Calculated properties

The reaction O-H* + Hf(NMe2)4 → O-Hf(NMe2)3* + HNMe2 (Hf(NMe2)4 = tetrakis(dimethylamido)hafnium) at a full inhibitor layer of 1-hexyne (bound by BuCCH + OH* → C6H9* + H2O; 5.0 per nm²) on a-HfO2 slab with 6.7 surface OH per nm² (1.19 nm² cell) was studied in optB88-vdW//r2SCAN+rVV10 (remark: not checked against measurements; from a constrained structure, not a true saddle; one patch of a glass that a learned potential made), where its transition-state energy relative to the separated reactants equals 4.65 eV, its E_a from the adsorbed state equals 5.71 eV and its change in transition-state energy due to the inhibitor (inhibited − uninhibited, most favorable site on each) equals 6.66 eV.